{"compound": "ZnGe13Si17P", "space_group": "P1", "method": "r2SCAN", "plasma frequency ω_p [eV]": 1.92, "Fermi velocity v_F (rms) [×10⁵ m/s]": 4.52, "interconnect figure of merit ρλ [×10⁻¹⁶ Ω m²]": 64.4, "ω_p,min [eV]": 1.60, "ω_p,max [eV]": 2.17, "best-axis ρλ [×10⁻¹⁶ Ω m²]": 52.1}
{"compound": "Al1 Ga1 Ni1 Rh1", "space_group": "Pmmm", "method": "r2SCAN", "plasma frequency ω_p [eV]": 6.35, "Fermi velocity v_F (rms) [×10⁵ m/s]": 7.14, "interconnect figure of merit ρλ [×10⁻¹⁶ Ω m²]": 9.95, "ω_p,min [eV]": 5.06, "ω_p,max [eV]": 8.17, "best-axis ρλ [×10⁻¹⁶ Ω m²]": 6.17}
{"compound": "Mo2 Nb1", "space_group": "Fmmm", "method": "r2SCAN", "plasma frequency ω_p [eV]": 7.80, "Fermi velocity v_F (rms) [×10⁵ m/s]": 8.59, "interconnect figure of merit ρλ [×10⁻¹⁶ Ω m²]": 7.25, "ω_p,min [eV]": 7.51, "ω_p,max [eV]": 8.06, "best-axis ρλ [×10⁻¹⁶ Ω m²]": 6.79}
{"compound": "Cu1 Rh3 Zr2", "space_group": "P-3m1", "method": "r2SCAN", "plasma frequency ω_p [eV]": 3.37, "Fermi velocity v_F (rms) [×10⁵ m/s]": 4.56, "interconnect figure of merit ρλ [×10⁻¹⁶ Ω m²]": 21.7, "ω_p,min [eV]": 3.36, "ω_p,max [eV]": 3.38, "best-axis ρλ [×10⁻¹⁶ Ω m²]": 20.8}
{"compound": "Ag1 Mg6 Sn5", "space_group": "Cmmm", "method": "r2SCAN", "plasma frequency ω_p [eV]": 5.94, "Fermi velocity v_F (rms) [×10⁵ m/s]": 9.09, "interconnect figure of merit ρλ [×10⁻¹⁶ Ω m²]": 13.6, "ω_p,min [eV]": 5.62, "ω_p,max [eV]": 6.13, "best-axis ρλ [×10⁻¹⁶ Ω m²]": 12.5}
{"compound": "Al2 Ni1 Ti1", "space_group": "P4/mmm", "method": "r2SCAN", "plasma frequency ω_p [eV]": 4.34, "Fermi velocity v_F (rms) [×10⁵ m/s]": 4.77, "interconnect figure of merit ρλ [×10⁻¹⁶ Ω m²]": 13.2, "ω_p,min [eV]": 4.20, "ω_p,max [eV]": 4.61, "best-axis ρλ [×10⁻¹⁶ Ω m²]": 13.0}
{"compound": "Co3 Fe2 Ga1", "space_group": "P-3m1", "method": "r2SCAN", "plasma frequency ω_p [eV]": 5.38, "Fermi velocity v_F (rms) [×10⁵ m/s]": 8.06, "interconnect figure of merit ρλ [×10⁻¹⁶ Ω m²]": 15.0, "ω_p,min [eV]": 4.85, "ω_p,max [eV]": 5.62, "best-axis ρλ [×10⁻¹⁶ Ω m²]": 13.8}
{"compound": "VCrMnRu", "space_group": "F-43m", "method": "r2SCAN", "plasma frequency ω_p [eV]": 1.56, "Fermi velocity v_F (rms) [×10⁵ m/s]": 2.58, "interconnect figure of merit ρλ [×10⁻¹⁶ Ω m²]": 58.5, "transport spin polarisation [%]": 12}
{"compound": "Ir1 Nb2 Zn1", "space_group": "Pmmm", "method": "r2SCAN", "plasma frequency ω_p [eV]": 5.71, "Fermi velocity v_F (rms) [×10⁵ m/s]": 5.93, "interconnect figure of merit ρλ [×10⁻¹⁶ Ω m²]": 9.67, "ω_p,min [eV]": 5.48, "ω_p,max [eV]": 5.86, "best-axis ρλ [×10⁻¹⁶ Ω m²]": 9.02}
{"compound": "O3 Os1 Yb1", "space_group": "Cmcm", "method": "r2SCAN", "plasma frequency ω_p [eV]": 1.28, "Fermi velocity v_F (rms) [×10⁵ m/s]": 0.76, "interconnect figure of merit ρλ [×10⁻¹⁶ Ω m²]": 32.7, "ω_p,min [eV]": 0.26, "ω_p,max [eV]": 1.76, "best-axis ρλ [×10⁻¹⁶ Ω m²]": 20.9}
{"compound": "Gd1 Tl3", "space_group": "Pm-3m", "method": "r2SCAN", "plasma frequency ω_p [eV]": 5.47, "Fermi velocity v_F (rms) [×10⁵ m/s]": 7.62, "interconnect figure of merit ρλ [×10⁻¹⁶ Ω m²]": 13.8}
{"compound": "ZrZnGaAl", "space_group": "Pmmm", "method": "r2SCAN", "plasma frequency ω_p [eV]": 5.78, "Fermi velocity v_F (rms) [×10⁵ m/s]": 9.83, "interconnect figure of merit ρλ [×10⁻¹⁶ Ω m²]": 15.1, "ω_p,min [eV]": 5.69, "ω_p,max [eV]": 5.92, "best-axis ρλ [×10⁻¹⁶ Ω m²]": 14.6}
{"compound": "Mg1 Zn1 Zr1", "space_group": "P4mm", "method": "r2SCAN", "plasma frequency ω_p [eV]": 3.51, "Fermi velocity v_F (rms) [×10⁵ m/s]": 4.18, "interconnect figure of merit ρλ [×10⁻¹⁶ Ω m²]": 17.8, "ω_p,min [eV]": 1.85, "ω_p,max [eV]": 4.09, "best-axis ρλ [×10⁻¹⁶ Ω m²]": 12.9}
{"compound": "Pd2 Y1 Zn1", "space_group": "P63/mmc", "method": "r2SCAN", "plasma frequency ω_p [eV]": 4.72, "Fermi velocity v_F (rms) [×10⁵ m/s]": 6.01, "interconnect figure of merit ρλ [×10⁻¹⁶ Ω m²]": 13.8, "ω_p,min [eV]": 3.98, "ω_p,max [eV]": 5.05, "best-axis ρλ [×10⁻¹⁶ Ω m²]": 12.4}
{"compound": "CaPdGaGe2", "space_group": "I4mm", "method": "r2SCAN", "plasma frequency ω_p [eV]": 4.63, "Fermi velocity v_F (rms) [×10⁵ m/s]": 7.84, "interconnect figure of merit ρλ [×10⁻¹⁶ Ω m²]": 18.9, "ω_p,min [eV]": 4.34, "ω_p,max [eV]": 5.14, "best-axis ρλ [×10⁻¹⁶ Ω m²]": 15.4}
{"compound": "Co1 Mn3 Ta2", "space_group": "R-3m", "method": "r2SCAN", "plasma frequency ω_p [eV]": 3.26, "Fermi velocity v_F (rms) [×10⁵ m/s]": 3.49, "interconnect figure of merit ρλ [×10⁻¹⁶ Ω m²]": 17.1, "ω_p,min [eV]": 3.05, "ω_p,max [eV]": 3.64, "best-axis ρλ [×10⁻¹⁶ Ω m²]": 14.0}